Computed values

r²SCAN gives cesium lead mercury bromide (Cs2PbHgBr6) (P4/mmm) a ΔEf of -1.4 eV atom⁻¹.
DFT-LDA predicts that yttrium gallium oxide (YGaO3) (C2/m) (remark: doubtful: it includes the strain energy of another functional's geometry) has a ΔEf of -2.9 eV atom⁻¹.